Calculations on SnSi3O8 (P2/m) with DFT (PBE) yield a mean electron effective mass of 0.39 m_e.

Calculations on KLiTa2O6 (R3, rhombohedral) with MACE-MPA-0 (machine-learned potential) yield a lowest optical phonon at the zone centre (negative if imaginary) of 48.84 cm⁻¹.

Calculations on NaSn2As2 (R-3m, rhombohedral) (+0.75% biaxial strain in the (0001) plane) with DFT (PBEsol) yield a density of states within about 0.2 eV of the Fermi level of 0.334 states/eV per atom, an energy relative to the unstrained cell of 0.947 meV/atom and a mean in-plane stress, positive in tension of 0.756 GPa.

Calculations on Ba2SbNbTe6 (P-3m1, trigonal) (at 3 GPa) with hybrid DFT (HSE06) yield a theoretical band gap of 0.00 eV.

With DFT (r2SCAN), we obtain for RuNiSi4 (R-3m) a volume of 13.9 Å³/atom.

Calculations on Sc2InAl2N5 (Immm, orthorhombic) with PET-OMat-S (machine-learned potential) yield a lowest optical phonon at the zone centre (negative if imaginary) of -196.9 cm⁻¹.

With TPSS, we obtain for RuNbO4 (Cmmm, orthorhombic) (+2.4% uniaxial strain along [010]) a density of states within about 0.2 eV of the Fermi level of 0.723 states/eV per atom.

Calculations on Nb3MoO8 (Cmmm, orthorhombic) (-1% biaxial strain in the (100) plane) with SevenNet-0 (machine-learned potential) yield an energy relative to the unstrained cell of 3.158 meV/atom and a mean in-plane stress, positive in tension of -4.176 GPa.

With MS2, we obtain for TiSiN2O (Cc, monoclinic) (at 4 GPa) a volume of 13.4 Å³/atom.

With DFT (PBEsol), we obtain for KLaZr2O6 (I-42m, tetragonal) (at 4.5 GPa) a theoretical smallest direct gap of 3.849 eV.

Calculations on Ti3Pt2CuAl6 (Imm2, orthorhombic) (+3% biaxial strain in the (010) plane, other dimensions held) with DFT (PBE) yield a density of states within about 0.4 eV of the Fermi level of 0.547 states/eV per atom.

With DFT (PBE), we obtain for Ti5HfCN5 (Cm) (+1% uniaxial strain along [100]) a volume of 10.2 Å³/atom.